We ran HSE12s on Y6N5F(010) [C2/m] (5.2 Å film) and found that its E_vac − EF is 2.68 eV.

When titanium digermanide(11-20) [P6222] (10.6 Å film) is calculated with DFT-LDA, the E_vac − EF is 4.03 eV.

When a (100) film of Ta4Co5 (about 12 Å thick ({110} on the underlying cubic axes), with Ru for the outermost Co) is calculated with rev-vdW-DF2, the E_vac − EF is 4.38 eV.

We ran HSE on Au5Al(10-10) [P-62m] (12.9 Å film) (remark: doubtful) and found that its E_vac − EF is 4.87 eV.